WCoMo2 (space group C2/m) was studied in DFT (PBEsol), where its formation enthalpy equals 0.17 eV/atom.

GaAl3PSb2As (space group Pm) was studied in r2SCAN+rVV10 (remark: doubtful: it includes the strain energy of another functional's geometry), where its formation enthalpy equals -0.37 eV/atom.

Within MACE-MPA-0+D3(BJ) (machine-learned potential), MoSeTe (space group P-3m1) is found to have a formation enthalpy of -0.46 eV/atom.

NbP (space group I41md) was studied in SCAN (remark: doubtful: it includes the strain energy of another functional's geometry), where its formation enthalpy equals -1.07 eV/atom.

LuIn3 (space group Pm-3m) was studied in DFT (PBEsol), where its formation enthalpy equals -0.38 eV/atom.

Within DFT (PBE), MnP-type palladium monogermanide (space group Pnma) (remark: doubtful: it includes the strain energy of another functional's geometry) is found to have a formation enthalpy of -0.44 eV/atom.

Within DFT (PBEsol), Ca6As2ICl2Br3 (space group Pmm2) is found to have a formation enthalpy of -1.89 eV/atom.

Within PET-OMat-S (machine-learned potential), ordered Hf0.2Zr0.8 (space group P-6m2) is found to have a formation enthalpy of 0.00 eV/atom.

Within MACE-MPA-0 (machine-learned potential), NaLaZrTiO6 (space group P2/m) is found to have a formation enthalpy of -3.19 eV/atom.

Within DFT (PBEsol), TaNbMo2As8 (space group Cm) is found to have a formation enthalpy of -0.43 eV/atom.

In3Ga5As8 (space group Cm) was studied in DFT-LDA, where its formation enthalpy equals -0.27 eV/atom.

ordered Hf0.5Ti0.5N (space group P4/mmm) was studied in DFT (PBEsol), where its formation enthalpy equals -1.94 eV/atom.